Computed values

Within RPBE, the (110) surface of MnZnPd2 in Pmmm (6.7 Å film) is found to have a work function φ of 4.30 eV.